First-principles data

Calculations on aluminum-site silicon (site 6 of 6) in CoCu₃Al₆ [No. 156] (1 out of 18) with PBEsol yield an energy of substitution of 0.73 eV.